Calculated properties

a-InGaZnO4 (low density, 5.53 g/cc), O atom (bonded to 2 Ga and 2 Zn; 2.87 Å from the defect) at interstitial H (charge -1; as H on metal; nearest metals Ga at 1.7 Å, Zn at 1.8 Å, Zn at 2.1 Å, Zn at 3.3 Å and Ga at 3.7 Å) | DFT (r2SCAN) (remark: not checked against measurements; a learned potential made the glass; usually not the lowest form at this charge; includes a lasting rearrangement of the glass; without the cell's charged background, about 0.2 eV higher per unit of positive charge; with the core hole its sign may differ) | initial-state oxygen 1s core-electron binding energy minus its mean value in the film without defects -0.21 eV | defect-induced initial-state shift in the O 1s binding energy of the same atom -0.06 eV